DFT results

According to r²SCAN, tetragonal Ga₂Ru₂La (I4/mmm, #139) has an interband imaginary permittivity ε″ at 3 eV of 12 and an interband imaginary permittivity ε″ at 5 eV of 8.0.
According to r²SCAN, tetragonal Ga₃Pt₄Ca₂Sb (P4̄m2, #115) has an interband imaginary permittivity ε″ at 3 eV of 6.9 and an interband imaginary permittivity ε″ at 5 eV of 6.8.
According to r²SCAN, orthorhombic Ga₂Au₅Ca (Immm, #71) has an interband imaginary permittivity ε″ at 3 eV of 6.0 and an interband imaginary permittivity ε″ at 5 eV of 5.1.
According to r²SCAN, orthorhombic Bi₂YF₁₁ (Ibam, #72) has an interband imaginary permittivity ε″ at 3 eV of 0.64 and an interband imaginary permittivity ε″ at 5 eV of 0.75.
At the r²SCAN level, tetragonal Sn₂InMg₇ (I4/mmm, #139) shows an interband imaginary permittivity ε″ at 0.5 eV of 17, an interband imaginary permittivity ε″ at 0.75 eV of 16, an interband imaginary permittivity ε″ at 1 eV of 16, an interband imaginary permittivity ε″ at 1.25 eV of 19, an interband imaginary permittivity ε″ at 1.5 eV of 27 and an interband imaginary permittivity ε″ at 2 eV of 39.
According to r²SCAN, WC-type TaN has an interband imaginary permittivity ε″ at 0.5 eV of 8.4, an interband imaginary permittivity ε″ at 0.75 eV of 6.8, an interband imaginary permittivity ε″ at 1 eV of 5.9, an interband imaginary permittivity ε″ at 1.25 eV of 5.5, an interband imaginary permittivity ε″ at 1.5 eV of 5.7 and an interband imaginary permittivity ε″ at 2 eV of 9.3.
At the r²SCAN level, tetragonal ordered Hf₀.₅Zr₀.₅PdAuIn (P4̄m2, #115) shows an interband imaginary permittivity ε″ at 3 eV of 12 and an interband imaginary permittivity ε″ at 5 eV of 12.
According to r²SCAN, RhIr2Cu (P4mm) has an interband imaginary permittivity ε″ at 0.5 eV of 162, an interband imaginary permittivity ε″ at 0.75 eV of 110, an interband imaginary permittivity ε″ at 1 eV of 103, an interband imaginary permittivity ε″ at 1.25 eV of 77, an interband imaginary permittivity ε″ at 1.5 eV of 45 and an interband imaginary permittivity ε″ at 2 eV of 33.
At the r²SCAN level, Hf4GaC2S (P-6m2) shows an interband imaginary permittivity ε″ at 0.5 eV of 45, an interband imaginary permittivity ε″ at 0.75 eV of 35, an interband imaginary permittivity ε″ at 1 eV of 29, an interband imaginary permittivity ε″ at 1.25 eV of 22, an interband imaginary permittivity ε″ at 1.5 eV of 24 and an interband imaginary permittivity ε″ at 2 eV of 16.
At the r²SCAN level, Ca2InAl (P4/mmm) shows an interband imaginary permittivity ε″ at 0.5 eV of 3.5, an interband imaginary permittivity ε″ at 0.75 eV of 4.6, an interband imaginary permittivity ε″ at 1 eV of 11, an interband imaginary permittivity ε″ at 1.25 eV of 13, an interband imaginary permittivity ε″ at 1.5 eV of 19 and an interband imaginary permittivity ε″ at 2 eV of 14.
At the r²SCAN level, Y3Ni6Si2 (Im-3m) shows an interband imaginary permittivity ε″ at 0.5 eV of 92, an interband imaginary permittivity ε″ at 0.75 eV of 58, an interband imaginary permittivity ε″ at 1 eV of 25, an interband imaginary permittivity ε″ at 1.25 eV of 21, an interband imaginary permittivity ε″ at 1.5 eV of 40 and an interband imaginary permittivity ε″ at 2 eV of 25.
At the r²SCAN level, Zr5In2C3 (R-3m) shows an interband imaginary permittivity ε″ at 3 eV of 12 and an interband imaginary permittivity ε″ at 5 eV of 9.4.